At the DFT (r2SCAN) level, a neutral vacant O site (5-fold site) in V2MnBaLi2O8 in P-3 (42 atoms/cell) (remark: doubtful: the cell's symmetry or starting geometry may have kept it from a lower structure) shows an average nearest-neighbor outward relaxation at the defect site of 0.729 Å and a greatest distance moved by any host atom of 0.762 Å. At the DFT (r2SCAN) level, the (11-20) surface of HfTa3C2As2 in P3m1 (8.3 Å film) shows an average nearest-neighbor distance ⟨d_NN⟩ of 2.267 Å, a distance between the top and bottom atomic planes of the slab of 7.425 Å and a smallest interatomic separation of 2.112 Å.